Simulation summary

| compound | system | method | remark | result |
|---|---|---|---|---|
| OH-terminated amorphous InGaZnO4 (6.9 OH nm⁻²) | N atom (in C11H24N3Zr; bonded to 2 C and Zr) of reacted ZrCp(NMe2)3 (turned into C11H24N3Zr (with H from the slab, on Ga and O)), θ = 0.86 nm⁻² | r²SCAN+rVV10 | one small patch, and a learned potential made the glass; the surface is metastable, as it has a lower form; other products may be lower | d(N–C) 1.45 angstrom; d(N–Zr) 2.09 angstrom; z coordinate relative to the highest non-hydrogen atom of the slab without adsorbate 3.4 angstrom |
| bare Ru(0001) | N atom (in C8H20N2Si; bonded to 2 C and Si) of reacted SiH2(NEt2)2 (split into C8H20N2Si (on Ru) and 2 × H (on Ru)), coverage 0.63 per nm² | r²SCAN+rVV10 | other products may be lower | d(N–C) 1.46 angstrom; d(N–Si) 1.73 angstrom; z coordinate relative to the highest non-hydrogen atom of the slab without adsorbate 3.4 angstrom |
| hydroxylated monoclinic HfO2(-111), with 2.3 terminal OH and 2.3 bridging OH per nm² | N atom (in C6H18HfN3; bonded to 2 C and Hf) of the adsorbed product of the step O-H* + HfCp(NMe2)3 → O-Hf(NMe2)3* + CpH, coverage 0.76 per nm² | r²SCAN+rVV10 | the product may have lower forms | d(N–C) 1.45 angstrom; d(N–Hf) 2.06 angstrom; z coordinate relative to the highest non-hydrogen atom of the slab without adsorbate 2.9 angstrom |
| clean (0001)-oriented α-Al2O3 surface | N atom (in C6H18N3Zr; bonded to 2 C and Zr) of reacted ZrCp(NMe2)3 (split into C6H18N3Zr (on Al and O) and C5H5 (on Al)), θ = 0.73 nm⁻² | r²SCAN+rVV10 | other products may be lower | d(N–C) 1.45 angstrom; d(N–Zr) 2.01 angstrom; z coordinate relative to the highest non-hydrogen atom of the slab without adsorbate 2.7 angstrom |
| dried amorphous SiO2 surface with strained, exposed Si and a free OH density of 1.4 nm⁻² | N atom (in C2H6N; bonded to 2 C, and to Si of the surface) of reacted Ta(NMe2)5 (split into C8H24N4Ta (on O) and C2H6N (on Si)), θ = 0.69 nm⁻² | r²SCAN+rVV10 | one small patch, and a learned potential made the glass; the surface is metastable, as it has a lower form; other products may be lower | d(N–C) 1.45 angstrom; d(N–Si_surf) 1.69 angstrom; z coordinate relative to the highest non-hydrogen atom of the slab without adsorbate 0.1 angstrom |
| bare Ir(111) surface | N atom (bonded to 2 C and Ta, and to Ir of the surface; one of 3 alike) of intact adsorbed Ta(NMe2)5, θ = 0.98 nm⁻² | r²SCAN+rVV10 | partly dissociated, with a bond stretched by over 18% | d(N–C) 1.48 angstrom; d(N–Ta) 2.28 angstrom; d(N–Ir_surf) 2.18 angstrom; z coordinate relative to the highest non-hydrogen atom of the slab without adsorbate 2.4 angstrom |
| amorphous Si3N4 slab terminated by NH2 (4.3 nm⁻²) and NH (4.3 nm⁻²) | N atom (bonded to 2 C and Hf, and to Si of the surface) of intact adsorbed Hf(NMe2)4, θ = 0.86 nm⁻² | r²SCAN+rVV10 | one small patch, and a learned potential made the glass; the surface is metastable, as it has a lower form; a bond of the surface opens | d(N–C) 1.48 angstrom; d(N–Hf) 2.36 angstrom; d(N–Si_surf) 1.83 angstrom; z coordinate relative to the highest non-hydrogen atom of the slab without adsorbate 0.4 angstrom |
| bare CoSi2(111), ending in a Si-Co-Si trilayer | N atom (bonded to 2 C and Hf, and to Si of the surface; one of 3 alike) of intact adsorbed Hf(NMe2)4, coverage 0.91 per nm² | r²SCAN+rVV10 | - | d(N–C) 1.48 angstrom; d(N–Hf) 2.28 angstrom; d(N–Si_surf) 1.87 angstrom; z coordinate relative to the highest non-hydrogen atom of the slab without adsorbate 1.9 angstrom |